Calculated properties

amorphous In-Ga oxide (In:Ga = 1:1), O atom (bonded to 2 In and 1 Ga; 2.54 Å from the defect) at an O vacancy (charge +2; the missing O was bonded to 3 In; nearest metals In at 2.7 Å, In at 2.7 Å, Ga at 2.8 Å, In at 2.9 Å and In at 3.2 Å) by DFT (r2SCAN) (remark: not checked against measurements; a learned potential made the glass; without the cell's charged background, about 0.2 eV higher per unit of positive charge; with the core hole its sign may differ) -> initial-state O 1s core-level binding energy shift relative to the O average in the defect-free film -0.23 eV, defect-induced initial-state shift in the O 1s binding energy of the same atom 0.05 eV
SiC [P63mc], 6H polytype, in tension along [2-1-10], other stresses relaxed by DFT (r2SCAN) -> strain energy at 15% tensile strain 266.9 meV/atom, strain energy at 17.5% tensile strain 344.6 meV/atom, strain energy at 20% tensile strain 426.7 meV/atom, strain energy at 22.5% tensile strain 511.6 meV/atom, strain energy at 25% tensile strain 597.9 meV/atom, strain energy at 27.5% tensile strain 684.4 meV/atom
bare beta-Ga2O3(010), reaction H2 → H* + H* (dissociative adsorption), 1.37 nm² supercell by transition-state theory on RPBE//r²SCAN+rVV10 (remark: r2SCAN+rVV10 missed its lab check on barriers) -> log10 of the rate in s⁻¹ per unoccupied site for gas-phase reactant at 1 Torr crossing the barrier at 100 °C 0.8, log10 of the rate in s⁻¹ per unoccupied site for gas-phase reactant at 1 Torr crossing the barrier at 200 °C 1.3, log10 of the rate in s⁻¹ per unoccupied site for gas-phase reactant at 1 Torr crossing the barrier at 300 °C 1.6, log10 of the rate in s⁻¹ per unoccupied site for gas-phase reactant at 1 Torr crossing the barrier at 400 °C 1.9
MgO [#225], interstitial zinc atom, charge state q = 0 by DFT (r2SCAN) -> separation between the zinc atom and each of its 3 nearest oxygen atoms 1.99 Å, Zn–O bond-stretching force constant (3 nearest O neighbours) 7.5 eV/Å², minimum zinc–magnesium separation r_min 2.11 Å, Zn–Mg stretching force constant for the nearest Mg atom 15.0 eV/Å²
anatase TiO2 [#141], cobalt-on-titanium substitution, charge +2, spin 3/2, about C1 symmetry, nucleus: O with 1 Co at 1.83 Å and 2 Ti at 2.16 to 2.32 Å, 1.83 Å from the atom with the most spin by hybrid DFT (HSE06) (remark: a lower, rearranged state exists) -> ¹⁷O isotropic hyperfine coupling constant -20.7 MHz, A_dip(¹⁷O) (A∥ = A_iso + 2A_dip) -43.0 MHz, ¹⁷O NQCC -12.5 MHz, quadrupole asymmetry parameter 0.80, atomic spin population (Voronoi partitioning) 0.861 electrons, Ns↑ − Ns↓ in the atom's PAW sphere 0.014 electrons
RuCl(CO)2(ads) → RuCl(CO)(ads) + CO(ads) on mixed-terminated (Al/Ru) RuAl(110) by r²SCAN+rVV10//rev-vdW-DF2 (remark: this method puts whole depositions too far uphill; the slab's lower magnetic state isn't used) -> surface reaction energy ΔE, each adsorbate in its own cell -0.02 eV
amorphous InZnO_x (In/Zn = 5/1), O atom (bonded to 3 In and 1 Zn; 3.11 Å from the defect) at an O vacancy (charge 0; the missing O was bonded to 3 In; nearest metals In at 1.6 Å, In at 1.9 Å, In at 2.1 Å, In at 3.6 Å and In at 3.6 Å) by DFT (r2SCAN) (remark: not checked against measurements; a learned potential made the glass; with the core hole its sign may differ) -> initial-state O 1s core-level binding energy shift relative to the O average in the defect-free film 0.30 eV, defect-induced initial-state shift in the O 1s binding energy of the same atom 0.18 eV
bare amorphous InGaZnO4, band of the rock of CH3 bonded to two Zn (the higher in wavenumber of 2 such; one mode per cell) at the reacting site after the step AlMe2* → AlMe* + Me* (earlier: AlMe3 monomer dissociates at its bond to Me), 1.2 nm² cell by r²SCAN+rVV10 (remark: such values missed their lab check in r2SCAN+rVV10; one small patch, and a learned potential made the glass; the product may have lower forms) -> vibrational frequency in the harmonic approximation 690 cm⁻¹, harmonic vibrational frequency upon H-to-D isotopic substitution 524 cm⁻¹
hydroxylated monoclinic HfO2(-111) with 2.3 terminal and 2.3 bridging OH/nm², reaction Ni(CO)4 → Ni(CO)3* + CO (neutral ligand's displacement), 1.31 nm² supercell by transition-state theory on rev-vdW-DF2//r²SCAN+rVV10 (remark: not checked against measurements) -> log10 k (s⁻¹) for barrier crossing from the adsorbed state, 300 °C 4.3, log10 k (s⁻¹) for barrier crossing from the adsorbed state, 400 °C 5.6
clean AlAs(110) surface, reaction GeH4(g) → GeH3* + H* (dissociative adsorption; GeH3 goes to the Al atom and H to the As atom) at two bonded surface atoms (bare Al and bare As), cell area 1.36 nm² by r²SCAN+rVV10 (remark: its k-points omit Γ, so the gap may be too wide) -> pre-reaction HOMO level of the slab relative to E_vac -5.81 eV, E_LUMO of the slab vs. vacuum (before the step) -3.96 eV
amorphous In-Ga-Zn oxide (In:Ga:Zn = 1:4:1), Ga atom (bonded to 4 O; 3.94 Å from the defect) at an O vacancy holding one H (charge -1; as H on metal; the missing O was bonded to 3 Ga; nearest metals Ga at 1.7 Å, Ga at 1.7 Å, Ga at 1.7 Å, Ga at 3.5 Å and Ga at 3.7 Å) by HSE06 on r²SCAN geometries (remark: such values missed their lab check; a learned potential made the glass; metals trap two of the electrons, and in HSE06 such forms are almost never as stable as charge +1; the sign means little, as η is near 1) -> NQCC C_Q for Ga-71 -15.1 MHz
Ni2Si [#62], interstitial indium atom by RPBE on r²SCAN geometries (remark: not checked against measurements; it pushes an atom of Si off its site) -> In defect formation energy (reference: elemental bulk In) 4.73 eV
Ag [#225], gallium replacing silver at the pure edge (1/2)⟨110⟩ dislocation, slip vector 1/2⟨110⟩ on (111), line sense along ⟨112⟩, one defect per 9.9 Å of dislocation length by RPBE on PBEsol geometries (remark: the same calculation in r2SCAN missed its lab check) -> defect–dislocation binding energy, positive for attraction 0.12 eV
bare (001) surface of C54-TiSi2, C atom (in C6H18HfN3; bonded to 3 H and N; C-N 1.47 Å; one of 5 alike) of reacted HfCp(NMe2)3 (split into C6H18HfN3 (on Si and Ti) and C5H5 (on Ti)), areal coverage of 0.64 per square nanometer by RPBE ΔSCF on r²SCAN+rVV10 geometries (remark: its lab check passed, but had no case like this; the thin slab distorts; the surface is metastable, as it has a lower form; other products may be lower) -> C 1s BE (vs. EF, one-point calibration to experiment) 285.51 eV
vacant O site with H introduced at the defect near the boundary between HfO2 and (001)-oriented Si, 1.1 Å deep in a-HfO2 from interface 1 (top (001) surface of Si) by DFT (r2SCAN) (remark: one site in one model; one charge is only metastable; includes a wider rearrangement of the stack; its depth differs with its charge; the same calculation in HSE06 missed its lab check) -> Et − Ev (+1/-1), Si 0.79 eV
monoclinic HfO2, space group P21/c, with Sc on 9.38% and P on 9.38% of cation sites, no applied stress, one SQS realization with cell contents Hf26Sc3P3O64 by DFT (r2SCAN) (remark: not checked against measurements) -> energy referenced to the polar Pca21 structure -42.3 meV per formula unit
2H-MoTe2, lanthanum-on-molybdenum substitution by DD-RSH-CAM (remark: this charge state isn't settled) -> dNN(La–Te) at q = 0 3.02 Å, off-center distance of the La dopant, charge state 0 0.03 Å, dNN(La–Te) at q = -1 3.02 Å, off-center distance of the La dopant, charge state -1 0.04 Å, dNN(La–Te) at q = -2 3.01 Å, off-center distance of the La dopant, charge state -2 0.02 Å
Si-Si bond oxidation of SiH3-SiH3 (silicon cluster model) by HO2⁻ in aqueous solution, stepwise oxidative pathway, 1 M etchant, 4 added explicit waters by ωB97M-V/SMD//B3LYP-D4 (remark: this method missed its lab check; the change with temperature is unreliable) -> Gibbs free energy of activation ΔG‡ at 80 °C for the greatest climb from the reactants or any previously reached minimum 67.6 kJ mol⁻¹, log10 k (Eyring, per bond, k in s⁻¹, 80 °C, 1 M etchant) 2.9
c-In2O3, gallium-on-indium substitution adjacent to a zinc-on-indium substitution, charge 0, spin 1/2, on the In site with 6 O at a mean 2.18 Å and the In site with 6 O at a mean 2.19 Å, about C1 symmetry, nucleus: In with 6 O at 2.13 to 2.21 Å, 2.21 Å from the atom with the most spin by hybrid DFT (HSE06) (remark: a lower, rearranged state exists; the isotropic part lacks core polarization) -> smallest-magnitude principal component of the indium-115 hyperfine interaction -99.9 MHz, A(¹¹⁵In) principal value (second largest in magnitude) -102 MHz, ¹¹⁵In hyperfine A-tensor eigenvalue with the largest absolute value -110 MHz
Si [#227], ordered alloy with N substituting for 1 of 16 Si atoms, Si15N (R3m), uncharged cell, pure shear stress on (111) along [11-2], other stresses zero by DFT (r2SCAN) (remark: the cell distorts with no load, and only one orientation of that was followed) -> shear-induced dilatation at 1.4% shear strain 0.0 %, shear-induced dilatation at 3.5% shear strain 0.0 %, shear-induced dilatation at 7% shear strain -0.1 %, shear-induced dilatation at 10.5% shear strain -0.2 %, shear-induced dilatation at 12.2% shear strain -0.3 %, shear-induced dilatation at 14% shear strain -0.5 %
zinc blende ZnO with Y on 12.5% of the cation sites and compensating vacancies on 6.25% of the cation sites, stress-free, one quasi-random Zn39Y6O48 cell by DFT-PBEsol (remark: not checked against measurements) -> unit-cell parameter a 4.587 Å
zinc-blende Si0.5Ge0.5 [#216], iron-on-silicon substitution, ordered alloy, ground-state structure in each charge state by hybrid DFT (HSE06) (remark: the spin is unsure; not checked against measurements) -> Fermi level above EV at which the stable charge state changes between 0 and -1, for a hydrostatic volume change of -1.5% 0.199 eV, Fermi level above EV at which the stable charge state changes between 0 and -1, for a hydrostatic volume change of +1.5% 0.190 eV, defect level (0/-1) above Ev with -2% biaxial strain in the (001) plane, in the energetically preferred orientation 0.207 eV, defect level (0/-1) above Ev with +2% biaxial strain in the (001) plane, in the energetically preferred orientation 0.131 eV, ε(0/-1) − E_VBM for the lowest-energy orientation under [110] uniaxial stress at -1% strain 0.191 eV, ε(0/-1) − E_VBM for the lowest-energy orientation under [110] uniaxial stress at +1% strain 0.178 eV
hydroxylated α-Al2O3(0001), with 15.3 bridging OH per nm², reaction O-H* + WF6 → O-WF5* + HF (first ligand exchange), 1.37 nm² cell by RPBE//r²SCAN+rVV10 (remark: r2SCAN+rVV10 missed its lab check on barriers) -> activation barrier, largest rise from a minimum to a saddle 0.20 eV, Ea,rev (largest minimum-to-saddle rise) 1.03 eV
rupture of the silicon–carbon bond of the low-k organosilicate model compound Si(OSiH3)2(OH)-CH3 by the NH2O⁻ anion in an aqueous medium, associative pathway, 3 additional explicit waters, etchant concentration 1 mol/L by ωB97M-V/SMD//B3LYP-D4 (remark: this method missed its lab check; B3LYP-D4 and ωB97M-V disagree, so the saddle may be misplaced) -> gas-phase electronic contribution to ΔG‡ at 25 °C 134.1 kJ mol⁻¹, contribution of implicit solvation to the free energy of activation at 25 °C 3.9 kJ mol⁻¹, ZPE contribution to ΔG‡ at 25 °C -5.4 kJ mol⁻¹, thermal correction to ΔH‡ at 25 °C (ZPE not included) -7.6 kJ mol⁻¹, entropic component of the activation free energy (−TΔS, 25 °C) 21.6 kJ mol⁻¹
zinc-blende InP, gallium-on-phosphorus substitution, charge +3, spin 1/2, about Cs symmetry, nucleus: In with 3 P at 2.51 to 2.56 Å and 1 Ga at 2.78 Å, 2.78 Å from the atom with the most spin, mean of 2 alike by DD-PBE0 on HSE06 geometries (remark: this charge is never the stable one) -> atomic spin population (Voronoi partitioning) 0.130 electrons
amorphous multicomponent oxide with In, Ga and Zn cations in a mole ratio of 5:1:6, O atom (bonded to 2 In and 1 Ga; 3.18 Å from the defect) at an O vacancy with one H 3.2 Å away (charge -1; as H on metal; the missing O was bonded to 1 In, 1 Ga and 1 Zn; the metals nearest to the vacant site are In at 1.7 Å, In at 2.0 Å, In at 2.3 Å, Zn at 2.3 Å and Zn at 3.7 Å) by DFT (r2SCAN) (remark: not checked against measurements; a learned potential made the glass; the structure isn't a minimum in HSE06; metals trap two of the electrons, and in HSE06 such forms are almost never as stable as charge +1; without the cell's charged background, about 0.2 eV higher per unit of positive charge; with the core hole its sign may differ) -> initial-state O 1s core-level binding energy shift relative to the O average in the defect-free film -0.15 eV, defect-induced initial-state shift in the O 1s binding energy of the same atom -0.06 eV
clean Co(0001), ordered monolayer of the alkyne C12H5F17 (R-C≡CH → RCC* + ½ H2, R = 1H,1H,2H,2H-perfluorodecyl), packing density 3.81 molecules/nm², 2 per supercell by BEEF-vdW on rev-vdW-DF2 geometries (remark: not checked against measurements; uncertain by about 0.2 μB) -> spin moment of the ferromagnetic slab after coating minus that before -1.2 μB per molecule
Rh(CH2CHCH2)(CO) + CH3OH → RhH(CH2CHCH2)(CH3O)(CO) (gas phase, oxidative addition) by r²SCAN-D4//ωB97X-D3(BJ) (remark: the same calculation in ωB97M-V missed its lab check on transition metals' reaction enthalpies) -> heat of reaction ΔH at 298 K -21.5 kJ mol⁻¹
alpha-quartz SiO2 [#154], phosphorus-on-silicon substitution adjacent to a sulfur-on-oxygen substitution, charge-state-specific ground-state geometry by DD-r²SCAN (remark: the pair may not be bound; the supercell may bias an open shell's anisotropy; not checked against measurements) -> sensitivity of the defect formation energy to biaxial tensile strain in the (001) plane, charge state +2, electron chemical potential at the VBM 13 meV/%, dE_f/dε for uniaxial stress ∥ [100] (ε > 0 in tension, q = +2, EF = E_VBM, min. over orientations) -21 meV/%, upper limit over orientations of the formation energy vs. tensile strain slope, uniaxial stress along [100], charge +2, Fermi energy at the valence band edge 37 meV/%
dissociation of adsorbed SiH3CH2CHCH2 into adsorbed SiH2CH2CHCH2 and H on Ni/Si-terminated NiSi(010) (b < a < c setting) by r²SCAN+rVV10//rev-vdW-DF2 (remark: not checked against measurements) -> surface reaction energy ΔE, each adsorbate in its own cell -0.43 eV
amorphous multicomponent oxide with In, Ga and Zn cations in a mole ratio of 3:2:1, H atom (neighbours Zn at 1.66 Å (which has 3 O), Ga at 1.74 Å (4 O); nearest O at 2.50 and 2.58 Å) at an O vacancy holding one H (charge -1; as H on metal; the missing O was bonded to 1 In, 1 Ga and 1 Zn; nearest metals In at 1.9 Å, Ga at 2.0 Å, Zn at 2.4 Å, In at 2.5 Å and Ga at 3.0 Å) by DFT (r2SCAN) (remark: such values missed their lab check, which had only other elements; a learned potential made the glass; it may ionize in a larger cell; metals trap two of the electrons, and in HSE06 such forms are almost never as stable as charge +1; includes a lasting rearrangement of the glass) -> C_Q(²H) 0.051 MHz, η (EFG) 0.60
Zr [#194], shear plane (0001), shear direction [2-1-10], remaining stresses zero by DFT (r2SCAN) -> energy increase ΔE relative to the unsheared crystal at 1.4% shear strain 0.5 meV/atom, energy increase ΔE relative to the unsheared crystal at 3.5% shear strain 3.0 meV/atom, energy increase ΔE relative to the unsheared crystal at 7% shear strain 11.6 meV/atom, energy increase ΔE relative to the unsheared crystal at 10.5% shear strain 24.8 meV/atom, energy increase ΔE relative to the unsheared crystal at 14% shear strain 41.4 meV/atom, energy increase ΔE relative to the unsheared crystal at 15.8% shear strain 50.6 meV/atom